DFT results

1. MgLa2Y (No. 12), neutral yttrium-site vacancy (V_Y), 32-atom simulation cell: HSE06 electronic density of states near the Fermi level (within about 0.4 eV) 1.050 states/eV per atom
2. NbIr2Rh (No. 123), molybdenum on the niobium site (Mo_Nb), substitution level 1/8: HSE06 electronic density of states near the Fermi level (within about 0.4 eV) 0.310 states/eV per atom
3. MgCd2CuO4 (No. 65): PBEsol+DMFT maximum long-time d-shell magnetic moment in the paramagnetic phase 0.870 μB, maximum equal-time d-shell moment 0.948 μB
4. Zr8Au (I4/mmm), (001) surface, 4.2 Å film: EAM (force field) surface energy per unit area 1.3 J m-2
5. Y4ScAs5 (No. 87): HSE06 (remark: doubtful: it includes the strain energy of another functional's geometry) enthalpy of formation -1.8 eV/atom
6. In7GaAs7Sb (No. 8), neutral gallium self-interstitial (Ga_i), 32-atom simulation cell: r2SCAN largest displacement magnitude among host-lattice atoms 0.129 Å
7. WVS3Se (Imm2), neutral Se-on-W antisite, 24-atom cell, from the pure elements: r²SCAN+D3(BJ) energy of formation 6.3 eV
8. Cd2Zn2S3Te (11-20) (No. 160), slab thickness = 8.1 Å: WC (remark: doubtful: it includes the strain energy of another functional's geometry) surface energy per unit area 0.3 J m-2
9. Ag2ZnSiS4 (No. 31): PET-OMat-S+D3(BJ) (machine-learned potential) enthalpy of formation -0.6 eV/atom
10. andalusite (Al2SiO5), chromium on the silicon site (Cr_Si), substitution level 1/4: r2SCAN calculated widest band gap in the vicinity of the Fermi level 2.318 eV, calculated gap between the highest occupied and lowest unoccupied levels 2.318 eV [measured: undoped Al2SiO5 (andalusite, Pnnm): band gap = 9.2 eV (300 K, normal-incidence specular reflectance)]
11. Au8Cu4Bi (C2/m), neutral Au vacancy (site 1 of 4), 26-atom cell, from the pure elements: r2SCAN energy of formation 0.4 eV
12. spinel CdIn2O4 (Fd-3m): TPSS (remark: doubtful: it includes the strain energy of another functional's geometry) enthalpy of formation -1.5 eV/atom
13. Ba2MgSeO6 (No. 225): PBEsol V/N 12 Å³ per atom
14. HfZr2S6 (No. 162), two-dimensional crystal, 1L: rev-vdW-DF2 cleavage energy 0.3 J m-2
15. W3Se2Te4 (P-6m2), neutral W vacancy (next to 6 Te), 36-atom cell, from the pure elements: vdW-DF3-opt2 energy of formation 2.1 eV
16. Ti2PdN (No. 194): SG4 (remark: doubtful: it includes the strain energy of another functional's geometry) enthalpy of formation -1.2 eV/atom
17. Sc5AuAl4 (No. 123), neutral scandium-site vacancy (V_Sc) (site 3 of 3), 40 atoms per supercell, pure elements as reference: r2SCAN energy of formation 1.4 eV
18. KCuTe (11-20) (No. 194), slab thickness = 6.6 Å: r2SCAN calculated VBM–CBM gap 2.1 eV
19. LaNi6Ge4 (No. 187), zinc on the germanium site (Zn_Ge) (9-fold site), substitution level 1/12: r2SCAN electronic density of states near the Fermi level (within about 0.4 eV) 0.566 states/eV per atom
20. Mo4AsP3 (No. 6): r2SCAN bulk modulus B 194 GPa
21. BaCaF2 (R-3m), (10-10) surface, 11.3 Å film: r2SCAN mean NN distance 2.305 Å, film thickness measured between the outermost atomic centers 10.09 Å, smallest interatomic separation 2.102 Å
22. Hf4SeSTe6 (No. 156): rev-vdW-DF2 arithmetic mean of the Voigt and Reuss shear moduli 19.73 GPa, Young's modulus (Voigt–Reuss–Hill average) 47.35 GPa, mixing energy relative to Hf2SeTe3 and Hf2STe3 in the P-3m1 structure -0.551 meV atom⁻¹, Poisson's ratio from the Hill-averaged bulk and shear moduli 0.200
23. MoRh2Cu (No. 139), neutral copper-on-rhodium antisite (Cu_Rh), 32-atom simulation cell: BEEF-vdW electronic density of states near the Fermi level (within about 0.4 eV) 0.662 states/eV per atom
24. CaAg2SnS4 (I-42m), Cl substituting for S, 1 in 16: HSE06 (remark: doubtful: a missing or small moment may come from starting with too little spin, or none) calculated widest band gap in the vicinity of the Fermi level 1.433 eV, calculated gap between the highest occupied and lowest unoccupied levels 0.000 eV